DFT results

We ran r2SCAN on Ca2Pt4AlSi3 [P-4m2] and found that its electrons per atom (filled shells, Pt 5d) is 9.1, its band centre from the Fermi level (filled shells, Pt 5d) is -4.29 eV, its electrons per atom (filled shells, Al 3p) is 2.3, its band centre from the Fermi level (filled shells, Al 3p) is -3.92 eV, its electrons per atom (filled shells, Si 3p) is 3.1 and its band centre from the Fermi level (filled shells, Si 3p) is -4.06 eV. When Yb3Cu2O4Br2 [I4/mmm] is calculated with r²SCAN+rVV10, the electrons per atom (filled shells, Yb 5d) is 1.1, the band centre from the Fermi level (filled shells, Yb 5d) is -5.43 eV, the electrons per atom (filled shells, Yb 4f) is 13.6, the band centre from the Fermi level (filled shells, Yb 4f) is -0.71 eV, the electrons per atom (filled shells, Cu 3d) is 9.4 and the band centre from the Fermi level (filled shells, Cu 3d) is -3.01 eV. We ran r²SCAN+rVV10 on Ba8AgO2 [C2/c] and found that its electrons per atom (filled shells, Ba 5p) is 5.9, its band centre from the Fermi level (filled shells, Ba 5p) is -14.36 eV, its electrons per atom (filled shells, Ag 4d) is 9.9, its band centre from the Fermi level (filled shells, Ag 4d) is -5.00 eV, its electrons per atom (filled shells, O 2p) is 5.3 and its band centre from the Fermi level (filled shells, O 2p) is -3.90 eV. When PtZnZr6 [I4/mmm] is calculated with r2SCAN, the electrons per atom (filled shells, Zr 4d) is 3.1, the band centre from the Fermi level (filled shells, Zr 4d) is -1.56 eV, the electrons per atom (filled shells, Pt 5d) is 9.0, the band centre from the Fermi level (filled shells, Pt 5d) is -3.89 eV, the electrons per atom (filled shells, Zn 3d) is 9.9 and the band centre from the Fermi level (filled shells, Zn 3d) is -7.49 eV. We ran r²SCAN+rVV10 on GaBr3 [P21/c] and found that its electrons per atom (filled shells, Ga 4s) is 1.0, its band centre from the valence band top (filled shells, Ga 4s) is -6.95 eV, its electrons per atom (filled shells, Ga 4p) is 1.6, its electrons per atom (filled shells, Br 4p) is 5.3 and its band centre from the valence band top (filled shells, Br 4p) is -1.51 eV. When Al2AuCuS4 [I-42m] is calculated with r2SCAN, the electrons per atom (filled shells, Cu 3d) is 9.8, the band centre from the valence band top (filled shells, Cu 3d) is -1.61 eV, the electrons per atom (filled shells, Au 5d) is 9.7, the band centre from the valence band top (filled shells, Au 5d) is -3.40 eV, the electrons per atom (filled shells, Al 3p) is 1.6 and the electrons per atom (filled shells, S 3p) is 4.8. We ran r2SCAN on Ga8MnY2 [P4/mmm] and found that its electrons per atom (filled shells, Y 4d) is 2.4, its band centre from the Fermi level (filled shells, Y 4d) is -2.72 eV, its electrons per atom (filled shells, Mn 3d) is 5.8, its band centre from the Fermi level (filled shells, Mn 3d) is -2.37 eV, its electrons per atom (filled shells, Ga 4s) is 1.1 and its band centre from the Fermi level (filled shells, Ga 4s) is -6.22 eV. When CaZnBi2 [I4/mmm] is calculated with r²SCAN+rVV10, the electrons per atom (filled shells, Zn 3d) is 10, the band centre from the Fermi level (filled shells, Zn 3d) is -7.84 eV, the electrons per atom (filled shells, Bi 6s) is 1.9, the band centre from the Fermi level (filled shells, Bi 6s) is -11.08 eV, the electrons per atom (filled shells, Bi 6p) is 4.1 and the band centre from the Fermi level (filled shells, Bi 6p) is -2.66 eV. We ran r²SCAN+rVV10 on C14H14ClNO4 [Cc] and found that its electrons per atom (filled shells, N 2p) is 3.5, its band centre from the valence band top (filled shells, N 2p) is -5.70 eV, its electrons per atom (filled shells, Cl 3p) is 5.1 and its band centre from the valence band top (filled shells, Cl 3p) is -3.54 eV. We ran r²SCAN+rVV10 on C11H9N3O2 [P21] and found that its electrons per atom (filled shells, N 2p) is 3.6 and its band centre from the valence band top (filled shells, N 2p) is -5.84 eV. We ran r2SCAN on MnPd7Te2 [I4/mmm] and found that its electrons per atom (filled shells, Mn 3d) is 5.4, its band centre from the Fermi level (filled shells, Mn 3d) is -2.95 eV, its electrons per atom (filled shells, Pd 4d) is 9.3, its band centre from the Fermi level (filled shells, Pd 4d) is -2.95 eV, its electrons per atom (filled shells, Te 5s) is 1.7 and its band centre from the Fermi level (filled shells, Te 5s) is -12.70 eV. We ran r2SCAN on CsMgH3 [R-3m] and found that its electrons per atom (filled shells, Cs 5p) is 6.0, its band centre from the valence band top (filled shells, Cs 5p) is -7.52 eV, its electrons per atom (filled shells, H 1s) is 1.7 and its band centre from the valence band top (filled shells, H 1s) is -1.45 eV. We ran r2SCAN on Ga4IrRu2 [I4/mmm] and found that its electrons per atom (filled shells, Ga 4p) is 2.0 and its band centre from the Fermi level (filled shells, Ga 4p) is -4.35 eV. When Ba3Cl2O5W [Cmcm] is calculated with r2SCAN, the electrons per atom (filled shells, Cl 3p) is 5.8 and the band centre from the valence band top (filled shells, Cl 3p) is -1.94 eV. When CaGa6Pt3 [P21/m] is calculated with r2SCAN, the electrons per atom (filled shells, Pt 5d) is 9.0, the band centre from the Fermi level (filled shells, Pt 5d) is -3.91 eV, the electrons per atom (filled shells, Ga 4s) is 1.1, the band centre from the Fermi level (filled shells, Ga 4s) is -6.82 eV, the electrons per atom (filled shells, Ga 4p) is 2.2 and the band centre from the Fermi level (filled shells, Ga 4p) is -3.85 eV. We ran r2SCAN on Pt2Sb2ScY [Pm] and found that its electrons per atom (filled shells, Sb 5s) is 1.6, its band centre from the valence band top (filled shells, Sb 5s) is -10.28 eV, its electrons per atom (filled shells, Sb 5p) is 3.7 and its band centre from the valence band top (filled shells, Sb 5p) is -3.65 eV. We ran r²SCAN+U on MoO6TiV [P42nm] and found that its electrons per atom (filled shells, Ti 3d) is 1.8, its band centre from the valence band top (filled shells, Ti 3d) is -5.00 eV, its electrons per atom (filled shells, V 3d) is 3.0, its band centre from the valence band top (filled shells, V 3d) is -2.48 eV, its electrons per atom (filled shells, Mo 4d) is 3.5 and its band centre from the valence band top (filled shells, Mo 4d) is -5.07 eV. When AsCs2In [Amm2] is calculated with r²SCAN+rVV10, the electrons per atom (filled shells, Cs 5p) is 5.9, the band centre from the valence band top (filled shells, Cs 5p) is -9.96 eV, the electrons per atom (filled shells, In 5s) is 1.5, the band centre from the valence band top (filled shells, In 5s) is -4.51 eV, the electrons per atom (filled shells, In 5p) is 1.9 and the electrons per atom (filled shells, As 4s) is 1.7. When OTe2Y2 [Ibam] is calculated with r²SCAN+rVV10, the electrons per atom (filled shells, Te 5p) is 4.6 and the band centre from the valence band top (filled shells, Te 5p) is -2.44 eV. When BaCoMnO5Y [P4mm] is calculated with r²SCAN+U, the electrons per atom (filled shells, Ba 5p) is 5.9, the band centre from the Fermi level (filled shells, Ba 5p) is -12.17 eV, the electrons per atom (filled shells, Y 4d) is 1.2, the band centre from the Fermi level (filled shells, Y 4d) is -4.28 eV, the electrons per atom (filled shells, Co 3d) is 7.1 and the band centre from the Fermi level (filled shells, Co 3d) is -3.59 eV. We ran r2SCAN on Hf2V3Ni [R-3m] and found that its electrons per atom (filled shells, Hf 5d) is 3.1, its band centre from the Fermi level (filled shells, Hf 5d) is -1.75 eV, its electrons per atom (filled shells, V 3d) is 4.0, its band centre from the Fermi level (filled shells, V 3d) is -1.39 eV, its electrons per atom (filled shells, Ni 3d) is 8.7 and its band centre from the Fermi level (filled shells, Ni 3d) is -2.56 eV. We ran r2SCAN on Sr3AlSn3 [C2/m] and found that its electrons per atom (filled shells, Al 3p) is 2.3, its band centre from the Fermi level (filled shells, Al 3p) is -3.35 eV, its electrons per atom (filled shells, Sn 5s) is 1.6, its band centre from the Fermi level (filled shells, Sn 5s) is -7.41 eV, its electrons per atom (filled shells, Sn 5p) is 3.5 and its band centre from the Fermi level (filled shells, Sn 5p) is -2.19 eV. We ran r²SCAN+rVV10 on Ag2BaSSe3Ti [P1] and found that its electrons per atom (filled shells, Se 4p) is 4.9, its band centre from the valence band top (filled shells, Se 4p) is -3.03 eV, its electrons per atom (filled shells, S 3p) is 4.9 and its band centre from the valence band top (filled shells, S 3p) is -3.51 eV. We ran r2SCAN on Au2MgO4Pt [P2/m] and found that its electrons per atom (filled shells, Pt 5d) is 7.7, its band centre from the valence band top (filled shells, Pt 5d) is -5.08 eV, its electrons per atom (filled shells, Au 5d) is 9.5, its band centre from the valence band top (filled shells, Au 5d) is -3.67 eV, its electrons per atom (filled shells, O 2p) is 5.0 and its band centre from the valence band top (filled shells, O 2p) is -5.40 eV. We ran r2SCAN on FePdPtZn [I-4m2] and found that its electrons per atom (filled shells, Zn 3d) is 10 and its band centre from the Fermi level (filled shells, Zn 3d) is -7.63 eV. When AsCdCoHO5 [Pnma] is calculated with r²SCAN+U, the electrons per atom (filled shells, As 4s) is 0.5, the band centre from the valence band top (filled shells, As 4s) is -9.57 eV, the electrons per atom (filled shells, As 4p) is 1.2, the band centre from the valence band top (filled shells, As 4p) is -5.67 eV, the electrons per atom (filled shells, O 2p) is 5.1 and the band centre from the valence band top (filled shells, O 2p) is -3.70 eV. We ran r2SCAN on AmH8KN4 [C2/c] and found that its electrons per atom (filled shells, N 2p) is 4.3, its band centre from the valence band top (filled shells, N 2p) is -4.46 eV, its electrons per atom (filled shells, H 1s) is 0.4 and its band centre from the valence band top (filled shells, H 1s) is -7.29 eV. When Co17LaY [R3m] is calculated with r2SCAN, the electrons per atom (filled shells, Co 3d) is 7.7 and the band centre from the Fermi level (filled shells, Co 3d) is -2.87 eV. We ran r2SCAN on Al3NiRu2 [P4/mmm] and found that its electrons per atom (filled shells, Ni 3d) is 8.9, its band centre from the Fermi level (filled shells, Ni 3d) is -2.08 eV, its electrons per atom (filled shells, Ru 4d) is 7.7, its band centre from the Fermi level (filled shells, Ru 4d) is -2.16 eV, its electrons per atom (filled shells, Al 3p) is 2.1 and its band centre from the Fermi level (filled shells, Al 3p) is -3.93 eV. We ran r2SCAN on Ge6Mn6Sm [P6/mmm] and found that its electrons per atom (filled shells, Ge 4p) is 2.9 and its band centre from the Fermi level (filled shells, Ge 4p) is -3.45 eV. When Br8Ce2Pb [C2/m] is calculated with r²SCAN+rVV10, the electrons per atom (filled shells, Pb 6s) is 2.0, the band centre from the valence band top (filled shells, Pb 6s) is -7.41 eV, the electrons per atom (filled shells, Pb 6p) is 1.4, the electrons per atom (filled shells, Ce 5d) is 1.6, the electrons per atom (filled shells, Ce 4f) is 1.2 and the band centre from the valence band top (filled shells, Ce 4f) is -0.24 eV. We ran r²SCAN+U on Li8Ti4O11 [P1] and found that its electrons per atom (filled shells, Ti 3d) is 2.0, its band centre from the valence band top (filled shells, Ti 3d) is -5.29 eV, its electrons per atom (filled shells, O 2p) is 5.1 and its band centre from the valence band top (filled shells, O 2p) is -4.99 eV.